Simulation summary

AgCu2AlGeS5 (Cc)
functional: a fit to the RPA's screening (on r2SCAN's bands)
screening wave vector: 1.27 Å⁻¹

sodium cadmium aluminum telluride (NaCd₂AlTe₄) (No. 31)
functional: a fit to the RPA's screening (on r2SCAN's bands)
screening wave vector: 1.10 Å⁻¹

indium gallium aluminum antimonide (InGa₂Al₂Sb₅) (No. 5)
functional: a fit to the RPA's screening (on r2SCAN's bands)
screening wave vector: 1.13 Å⁻¹

magnesium oxide (No. 225)
functional: a fit to the RPA's screening (on r2SCAN's bands)
screening wave vector: 1.45 Å⁻¹

Pb2CdS3 (P-3m1)
functional: a fit to the RPA's screening (on r2SCAN's bands)
screening wave vector: 1.23 Å⁻¹

vanadium dioxyfluoride (No. 9)
functional: a fit to the RPA's screening (on r2SCAN's bands)
screening wave vector: 1.36 Å⁻¹

CuNa₂AsS₄ (No. 82)
functional: a fit to the RPA's screening (on r2SCAN's bands)
screening wave vector: 1.18 Å⁻¹

SrPtH4 (P4/mmm)
functional: a fit to the RPA's screening (on r2SCAN's bands)
screening wave vector: 1.19 Å⁻¹

lithium niobite (No. 194)
functional: a fit to the RPA's screening (on r2SCAN's bands)
screening wave vector: 1.44 Å⁻¹

ThGe₄S₆ (No. 2)
functional: a fit to the RPA's screening (on r2SCAN's bands)
screening wave vector: 1.21 Å⁻¹

AlBe₂MgAgTe₅ (No. 1)
functional: a fit to the RPA's screening (on r2SCAN's bands)
screening wave vector: 1.17 Å⁻¹

Zr₄O₅N₂ (No. 108)
functional: a fit to the RPA's screening (on r2SCAN's bands)
screening wave vector: 1.43 Å⁻¹

scandium rhodium oxide (ScRhO₃) (No. 148)
functional: a fit to the RPA's screening (on r2SCAN's bands)
screening wave vector: 1.48 Å⁻¹

strontium magnesium hydride (SrMgH₄) (No. 36)
functional: a fit to the RPA's screening (on r2SCAN's bands)
screening wave vector: 1.21 Å⁻¹

copper beryllium gallium selenide (CuBe₂GaSe₄) (No. 82)
functional: a fit to the RPA's screening (on r2SCAN's bands)
screening wave vector: 1.26 Å⁻¹

GeIrSe (P21/c)
functional: a fit to the RPA's screening (on r2SCAN's bands)
screening wave vector: 1.37 Å⁻¹

Rh2O3 (Pbca)
functional: a fit to the RPA's screening (on r2SCAN's bands)
screening wave vector: 1.49 Å⁻¹

germanium monosulfide (No. 36)
functional: a fit to the RPA's screening (on r2SCAN's bands)
screening wave vector: 1.17 Å⁻¹

AlHSe (No. 131)
functional: a fit to the RPA's screening (on r2SCAN's bands)
screening wave vector: 1.24 Å⁻¹

lead hafnate (No. 161)
functional: a fit to the RPA's screening (on r2SCAN's bands)
screening wave vector: 1.39 Å⁻¹

Mg₇SiN₆ (No. 72)
functional: a fit to the RPA's screening (on r2SCAN's bands)
screening wave vector: 1.32 Å⁻¹

SnHgNaRbTe₄ (No. 82)
functional: a fit to the RPA's screening (on r2SCAN's bands)
screening wave vector: 1.07 Å⁻¹

Be₁₀O₇N₂ (No. 156)
functional: a fit to the RPA's screening (on r2SCAN's bands)
screening wave vector: 1.52 Å⁻¹

Ti6O9(BO3)N (P-6)
functional: a fit to the RPA's screening (on r2SCAN's bands)
screening wave vector: 1.41 Å⁻¹